Calculated properties

formula & symmetry & functional & result \\
\hline
tetragonal ErCu₂Ge₂ & I4/mmm & r²SCAN & rms displacement at 298 K (Er, c) 0.094 Å; rms displacement at 298 K (Er, perpendicular to c) 0.076 Å; rms displacement at 298 K (Cu, c) 0.095 Å; rms displacement at 298 K (Cu, perpendicular to c) 0.098 Å; rms displacement at 298 K (Ge, c) 0.078 Å; rms displacement at 298 K (Ge, perpendicular to c) 0.086 Å \\
tetragonal Cu₂S & - & r²SCAN & rms displacement at 298 K (Cu, c) 0.122 Å; rms displacement at 298 K (Cu, perpendicular to c) 0.117 Å; rms displacement at 298 K (S, c) 0.103 Å; rms displacement at 298 K (S, perpendicular to c) 0.096 Å \\
tetragonal Na₃PO₄ & - & r²SCAN & rms displacement at 298 K (Na, c) 0.139 Å; rms displacement at 298 K (Na, perpendicular to c) 0.116 Å; rms displacement at 298 K (P, c) 0.086 Å; rms displacement at 298 K (P, perpendicular to c) 0.078 Å; rms displacement at 298 K (O, c) 0.118 Å; rms displacement at 298 K (O, perpendicular to c) 0.110 Å \\
Li5ReO6 & C2/m & r²SCAN & rms displacement at 298 K (Li, a) 0.126 Å; rms displacement at 298 K (Li, b) 0.112 Å; rms displacement at 298 K (Li, c) 0.126 Å; rms displacement at 298 K (Re, a) 0.059 Å; rms displacement at 298 K (Re, b) 0.058 Å; rms displacement at 298 K (Re, c) 0.061 Å \\
orthorhombic Y₂TeO₆ & P2₁2₁2₁ & r²SCAN & rms displacement at 298 K (Y, a) 0.066 Å; rms displacement at 298 K (Y, b) 0.066 Å; rms displacement at 298 K (Y, c) 0.066 Å; rms displacement at 298 K (Te, a) 0.055 Å; rms displacement at 298 K (Te, b) 0.056 Å; rms displacement at 298 K (Te, c) 0.056 Å \\
monoclinic LaSiP₃ & P2₁/c & r²SCAN & rms displacement at 298 K (P, a) 0.090 Å; rms displacement at 298 K (P, b) 0.091 Å; rms displacement at 298 K (P, c) 0.093 Å \\
orthorhombic CaFe₃O₅ & Cmcm & r2SCAN+U & rms displacement at 298 K (O, a) 0.073 Å; rms displacement at 298 K (O, b) 0.076 Å; rms displacement at 298 K (O, c) 0.075 Å \\
TlCuZrS3 & Cmcm & r²SCAN & rms displacement at 298 K (Tl, a) 0.146 Å; rms displacement at 298 K (Tl, b) 0.159 Å; rms displacement at 298 K (Tl, c) 0.237 Å; rms displacement at 298 K (Cu, a) 0.121 Å; rms displacement at 298 K (Cu, b) 0.129 Å; rms displacement at 298 K (Cu, c) 0.099 Å \\